Calculated properties

We ran PBE on B2 RhY (space group Pm-3m, No. 221) and found that its spin moment of Rh is 0.00 μB.

We ran PBE0 on Heusler Rh2MnGe (space group Fm-3m) and found that its spin moment of Rh is 0.51 μB and its spin moment of Mn is 4.09 μB.

We ran PBE0 on Rh2Si (space group Pnma) and found that its spin moment of Rh is 0.26 μB.

When SnFeRh2 (space group I4/mmm, No. 139) is calculated with vdW-DF3-opt2, the spin moment of Rh is 0.38 μB and the spin moment of Fe is 3.09 μB.

When RhHo (space group Pm-3m, No. 221) is calculated with BEEF-vdW (remark: 4f moments left out), the spin moment of Rh is 0.00 μB.

When Heusler Rh2MnSn (space group Fm-3m) is calculated with BLYP, the spin moment of Rh is 0.00 μB and the spin moment of Mn is 3.79 μB.

We ran rev-vdW-DF2 on B2 RhHf and found that its spin moment of Rh is 0.00 μB.

When pyrite-type rhodium diselenide is calculated with RPBE, the spin moment of Rh is 0.00 μB.